| compound | case | theory | remark | result |
|---|---|---|---|---|
| HCOOH(ads) → COOH(ads) + H(ads) on Ru(10-15) with 1.2 nm⁻² of preadsorbed 2,3-dimethylbutadiene | 1.69 nm² cell, dmbd: 2,3-dimethylbutadiene | harmonic transition-state theory on r2SCAN+rVV10//rev-vdW-DF2 | the same calculation in rev-vdW-DF2 missed its lab check on clean surfaces' barriers; an adsorbed state may be short-lived | log10 of the rate constant of the forward reaction in s⁻¹ at 200 °C 7.6; log10 of the rate constant of the forward reaction in s⁻¹ at 300 °C 8.5; log10 of the rate constant of the forward reaction in s⁻¹ at 400 °C 9.2 |
| dissociation of CO2* into CO* and O* on the Si-terminated (112) surface of tetragonal MoSi2 precovered with 12.1 O atoms/nm² | surface cell area 1.24 nm² | harmonic transition-state theory on r2SCAN+rVV10//rev-vdW-DF2 | the same calculation in rev-vdW-DF2 missed its lab check on clean surfaces' barriers; the surface itself rearranges; the layer rearranges into a higher form than its reference, and a lower one may exist; the layer has a lower arrangement that the search missed; the barrier may be too high, as the path starts above the reactants' lowest state; may include a further rebuilding of the surface | log10 of the rate constant of the forward reaction in s⁻¹ at 200 °C -0.1; log10 of the rate constant of the forward reaction in s⁻¹ at 300 °C 2.7; log10 of the rate constant of the forward reaction in s⁻¹ at 400 °C 4.7 |
| reaction Ir(EtCp)(cod)* → Ir(EtCp)* + cod* on Ir(111) precovered with 1.2 (EtCp) per nm² | 1.61 nm² cell, cod: 1,5-cyclooctadiene | harmonic transition-state theory on rev-vdW-DF2 | this method missed its lab check on clean surfaces' barriers; a lower path, on which other bonds change too, may exist; DFT didn't follow the whole path; may be too fast, as any rise to the separated fragments isn't counted | log10 of the rate constant of the forward reaction in s⁻¹ at 200 °C -8.8; log10 of the rate constant of the forward reaction in s⁻¹ at 300 °C -5.0; log10 of the rate constant of the forward reaction in s⁻¹ at 400 °C -2.3; log10(s_r) at 300 °C, with s_r the reactive sticking coefficient without blocking by the layer -11.5 |
| the reaction SiH4* → SiH3* + H* on Mo(110) precovered with 2.7 N(CH3)2 per nm² | 1.12 nm² cell | harmonic transition-state theory on optB88-vdW//rev-vdW-DF2 | the same calculation in rev-vdW-DF2 missed its lab check on clean surfaces' barriers; an adsorbed state may be short-lived; it may split as it lands | log10 of the rate constant of the forward reaction in s⁻¹ at 200 °C 12.8; log10 of the rate constant of the forward reaction in s⁻¹ at 300 °C 12.8; log10 of the rate constant of the forward reaction in s⁻¹ at 400 °C 12.8 |
| reaction Rh(C2H4)2(acac)* → Rh(CH3C(O)CHC(CH2)O)(C2H4)2* + H* on Rh(211) precovered with 11.2 B per nm² | 1.78 nm² cell, acac: acetylacetonate | harmonic transition-state theory on r2SCAN+rVV10//rev-vdW-DF2 | the same calculation in rev-vdW-DF2 missed its lab check on clean surfaces' barriers; the slab's lower magnetic state isn't used; may be too fast, as any rise to the separated fragments isn't counted | log10 of the rate constant of the forward reaction in s⁻¹ at 200 °C 7.5; log10 of the rate constant of the forward reaction in s⁻¹ at 300 °C 8.5; log10 of the rate constant of the forward reaction in s⁻¹ at 400 °C 9.2; log10 of the reactive uptake coefficient per gas-surface collision at T = 300 °C 0.0 |
| the reaction CHNH2* → NH2* + CH* on Al/Ru-terminated RuAl(110) | - | harmonic transition-state theory on RPBE//rev-vdW-DF2 | - | log10 of the rate constant of the forward reaction in s⁻¹ at 200 °C 9.4; log10 of the rate constant of the forward reaction in s⁻¹ at 300 °C 10.1; log10 of the rate constant of the forward reaction in s⁻¹ at 400 °C 10.7; log10(k_rev/s⁻¹) at 300 °C, per site at unit coverages 3.6 |
| surface decomposition of CH3CC* to CH2CC* + H* on the Al termination of NiAl(100) | - | harmonic transition-state theory on optB88-vdW//rev-vdW-DF2 | the same calculation in rev-vdW-DF2 missed its lab check on barriers | log10 of the rate constant of the forward reaction in s⁻¹ at 200 °C 1.0; log10 of the rate constant of the forward reaction in s⁻¹ at 300 °C 3.0; log10 of the rate constant of the forward reaction in s⁻¹ at 400 °C 4.4; log10(k_rev/s⁻¹) at 300 °C, per site at unit coverages -0.4 |
| reaction NiCp2* + H* → Ni(Cp)* + CpH* on Al-terminated Ni2Al3(10-11) | - | harmonic transition-state theory on rev-vdW-DF2 | this method missed its lab check on barriers; the path may rise further; only an estimate, as no saddle converged | base-10 logarithm of the per-site forward rate constant in s⁻¹ at 200 °C and unit coverages -5.9; base-10 logarithm of the per-site forward rate constant in s⁻¹ at 300 °C and unit coverages -2.5; base-10 logarithm of the per-site forward rate constant in s⁻¹ at 400 °C and unit coverages -0.2; log10(k_rev/s⁻¹) at 300 °C, per site at unit coverages -27.3 |
| SiH3CH3(ads) → SiH2CH3(ads) + H(ads) on Si-terminated CoSi2(111), PF3-precovered at 1.8 nm⁻² | surface cell area 1.12 nm² | harmonic transition-state theory on rev-vdW-DF2 | this method missed its lab check on clean surfaces' barriers | log10 of the rate constant of the forward reaction in s⁻¹ at 200 °C 7.1; log10 of the rate constant of the forward reaction in s⁻¹ at 300 °C 7.9; log10 of the rate constant of the forward reaction in s⁻¹ at 400 °C 8.5; log10(k_rev/s⁻¹) at 300 °C, per site at unit coverages 2.6 |